YPtMg in P-62m by WC -> electronic density of states near the Fermi level (within about 0.2 eV) 0.761 states/eV per atom